DFT results

r²SCAN run on Sc6Mg2ON (space group Fm-3m) finished: colour CIELAB (L*) = 75, colour CIELAB (a*) = -2, colour CIELAB (b*) = 8, colour CIELAB (C*) = 9
r²SCAN run on AlOF (space group P21/c) finished: electrons per atom (filled shells, Al 3p) = 0.6, band centre from the valence band top (filled shells, Al 3p) = -3.82 eV, electrons per atom (filled shells, O 2p) = 5.2, band centre from the valence band top (filled shells, O 2p) = -2.08 eV, electrons per atom (filled shells, F 2p) = 5.7, band centre from the valence band top (filled shells, F 2p) = -4.17 eV
r²SCAN run on Ru3Rh (space group Pmm2) finished: permittivity at 633 nm (ε1) = -3.3, permittivity at 633 nm (ε2) = 56
r²SCAN run on CePrO2Te (space group I4mm) finished: electron mass (in the ab plane) = 1.6 m_e, electron mass (along c) = 6.9 m_e